Computed values

## PdAuIn4 (P4/mmm), (101) surface, 14.9 Å film
GGA-PBEsol results
electronic DOS in a window of about ±0.2 eV centered on the Fermi energy: 0.432 states/eV per atom

## tetragonal LaAu₂GaSi (lanthanum gold gallium silicide) (P4/nmm, #129), (100) face, t_film = 4.3 Å
r²SCAN+D3(BJ) results
electronic DOS in a window of about ±0.2 eV centered on the Fermi energy: 0.721 states/eV per atom

## tetragonal intermetallic CoPd₄Al₅ (101) surface (P4/mmm, #123), t_film = 8.7 Å
HSE results
electronic DOS in a window of about ±0.2 eV centered on the Fermi energy: 0.338 states/eV per atom
near-EF spin polarization: -6.08 %
maximum local spin moment: 1.417 μB

## monoclinic intermetallic NbPt₂Pd₆ (001) surface (C2/m, #12), t_film = 17.7 Å
HSE results
electronic DOS in a window of about ±0.2 eV centered on the Fermi energy: 0.508 states/eV per atom